First-principles data

Q: What does r2SCAN+SOC give for a neutral vacancy on the copper sublattice (next to 6 Au, 4 Cu and 2 Pt) in monoclinic PtAu2Cu3 (space group No. 12) (36-atom supercell, referenced to the pure elements) (remark: doubtful: it includes the strain energy of another functional's geometry)?
A: The formation energy E_f is 0.81 eV.

Task: estimate the HSE06+D3(BJ) result for a neutral vacancy on the zirconium sublattice (site 2 of 2) in trigonal Hf3Zr2S9Se (space group No. 156) (45-atom supercell, referenced to the pure elements) (remark: doubtful: it includes the strain energy of another functional's geometry).
Answer: formation energy E_f 7.78 eV

Task: estimate the rev-vdW-DF2 result for a neutral Se-on-S antisite (site 1 of 3) in Cd6S5Se (space group R3) (24-atom cell, from the pure elements) (remark: doubtful: it includes the strain energy of another functional's geometry).
Answer: formation energy E_f 0.34 eV

Q: What does r2SCAN give for a neutral vacancy on the phosphorus sublattice in tetragonal LaIr2GeP (space group No. 129) (30-atom supercell, referenced to the pure elements)?
A: The formation energy E_f is 3.11 eV.

Q: What does PBEsol give for a neutral vacancy on the selenium sublattice (3-fold site) in cubic Cr4GeSe8 (space group No. 216) (26-atom supercell, referenced to the pure elements)?
A: The formation energy E_f is 2.12 eV.

Q: What does r2SCAN+SOC give for neutral interstitial helium in hexagonal SrCuP (space group No. 187) (24-atom supercell, referenced to the pure elements)?
A: The formation energy E_f is 0.96 eV.

Q: What does PBEsol+D3 give for a neutral vacancy on the cadmium sublattice (next to 4 S) in orthorhombic Cd2Zn3S3Se2 (space group No. 44) (30-atom supercell, referenced to the pure elements) (remark: doubtful: it includes the strain energy of another functional's geometry)?
A: The formation energy E_f is 4.20 eV.

Task: estimate the HSE06 result for a neutral vacancy on the sulfur sublattice (site 2 of 6) in monoclinic CdZn5S6 (space group No. 8) (24-atom supercell, referenced to the pure elements) (remark: doubtful: it includes the strain energy of another functional's geometry).
Answer: formation energy E_f 3.27 eV

Q: What does SevenNet-0 (machine-learned potential) give for neutral interstitial copper in half-Heusler MgCuSb (space group No. 216) (24-atom supercell, referenced to the pure elements)?
A: The formation energy E_f is 0.88 eV.

Task: estimate the rVV10 result for neutral interstitial oxygen in monoclinic SnGeSe2 (space group No. 14) (32-atom supercell, referenced to the pure elements).
Answer: formation energy E_f -1.02 eV

Task: estimate the r2SCAN+D3(BJ) result for a neutral Se vacancy (site 4 of 4) in In8Te3Se4S (space group P3m1) (48-atom cell, from the pure elements).
Answer: formation energy E_f 2.87 eV

Q: What does HSE06 give for a neutral Cu vacancy (next to 8 Cu and 4 Rh) in RhPdCu6 (space group P4/mmm) (32-atom cell, from the pure elements) (remark: doubtful: it includes the strain energy of another functional's geometry)?
A: The formation energy E_f is 1.46 eV.

Q: What does HSE06 give for a neutral vacancy on the chromium sublattice in monoclinic KFeCr2O8 (space group No. 12) (36-atom supercell, referenced to the pure elements) (remark: not the ground state; doubtful: the cell isn't fully relaxed)?
A: The formation energy E_f is 9.04 eV.

Q: What does PBEsol give for neutral antisite yttrium on the magnesium sublattice in tetragonal MgY3Pd4 (space group No. 123) (32-atom supercell, referenced to the pure elements)?
A: The formation energy E_f is -0.42 eV.

Q: What does PBEsol give for a neutral vacancy on the indium sublattice (4-fold site) in tetragonal ScPd2In7 (space group No. 139) (30-atom supercell, referenced to the pure elements)?
A: The formation energy E_f is 1.28 eV.

Q: What does r2SCAN give for neutral antisite silicon on the aluminum sublattice in tetragonal CaIrAl4Si2 (space group No. 123) (32-atom supercell, referenced to the pure elements)?
A: The formation energy E_f is 0.73 eV.